Calculations on a neutral Si vacancy (site 3 of 6) in SiSn (Pmm2) (cell size N_atoms = 24) with DFT (r2SCAN) yield a largest shift of a host atom of 2.333 Å.